tetragonal Ir3Si (I4/mcm), compare: mixture / RPBE / V0 (RPBE) 14.16 A^3/atom / ΔEf (RPBE) -0.364 eV atom⁻¹; vs observed: formation enthalpy = -36.7 kcal/mol (298 K)
tetragonal BeGeSc (I41md), compare: elements / RPBE / V0 (RPBE) 16.21 A^3/atom / ΔEf (RPBE) -0.543 eV atom⁻¹
rhombohedral InLi4 (R-3m), compare: mixture / RPBE / V0 (RPBE) 19.32 A^3/atom / ΔEf (RPBE) -0.203 eV atom⁻¹
hexagonal B5CSc3 (P-62m), compare: elements / RPBE / V0 (RPBE) 9.85 A^3/atom / ΔEf (RPBE) -0.749 eV atom⁻¹